Formula  Symmetry  Method  Result
monoclinic indium sulphide  P2_1/m  DFT-r2SCAN  electron mass (at 5° from the normal to the ab plane) 0.20 m_e; electron mass (along b) 0.23 m_e; electron mass (at 5° from a) 0.26 m_e
Co2IO6  P2/m  r2SCAN+U  electron mass (at 12° from the normal to the ab plane) 1.9 m_e; electron mass (at 12° from a) 17 m_e
monoclinic CsRb2KV2O7  C2/m  DFT-r2SCAN  electron mass (along b) 3.8 m_e; electron mass (at 3° from a) 4.4 m_e; electron mass (at 3° from the normal to the ab plane) 7.1 m_e
o-CsCu5S3  -  DFT-r2SCAN  electron mass (along a) 0.42 m_e; electron mass (along c) 0.49 m_e; electron mass (along b) 3.6 m_e
orthorhombic Na2(SH)(SeH)  Pmc2_1  DFT-r2SCAN  electron mass (along b) 0.37 m_e; electron mass (along a) 0.45 m_e; electron mass (along c) 0.48 m_e
monoclinic NaSr2AcTe4  P2/m  r2SCAN+rVV10  electron mass (along b) 0.28 m_e; electron mass (along [101]) 0.30 m_e; electron mass (along [10−1]) 3.5 m_e
orthorhombic SrTmCuSe3  Cmcm  DFT-r2SCAN  electron mass (along a) 0.33 m_e; electron mass (along b) 0.89 m_e; electron mass (along c) 0.97 m_e
triclinic C12H11NO6  P-1  r2SCAN+rVV10  electron mass (at 8° from the normal to the bc plane) 5.0 m_e; electron mass (at 9° from [011]) 22 m_e; electron mass (at 23° from [01−1]) 24 m_e
orthorhombic Cs3ZnI5  Pnma  r2SCAN+rVV10  electron mass (along b) 0.36 m_e; electron mass (along c) 0.64 m_e; electron mass (along a) 0.73 m_e
triclinic CuMg2IrO6  P1  DFT-r2SCAN  electron mass (at 8° from [101]) 2.7 m_e; electron mass (at 21° from [01−1]) 3.4 m_e; electron mass (at 20° from [1−10]) 5.5 m_e
monoclinic Ca3Si4P6  P2_1/m  DFT-r2SCAN  electron mass (at 4° from a) 0.33 m_e; electron mass (along b) 0.56 m_e; electron mass (at 4° from the normal to the ab plane) 1.7 m_e
orthorhombic Ag2Cr3TaS8  Pmna  DFT-r2SCAN  electron mass (along b) 0.47 m_e; electron mass (along a) 0.64 m_e; electron mass (along c) 1.9 m_e
orthorhombic BiCrTaO6  Cmm2  r2SCAN+U  electron mass (along b) 0.79 m_e; electron mass (along a) 0.82 m_e; electron mass (along c) 1.3 m_e
monoclinic Sr2NiF8  C2/m  r2SCAN+U  electron mass (along b) 2.8 m_e; electron mass (at 25° from [101]) 22 m_e
trigonal NaLi2RhH6  P-3m1  DFT-r2SCAN  electron mass (in the ab plane) 0.51 m_e; electron mass (along c) 0.70 m_e
orthorhombic K2MgBeP2  Ibam  r2SCAN+rVV10  electron mass (along a) 0.35 m_e; electron mass (along c) 0.36 m_e; electron mass (along b) 1.3 m_e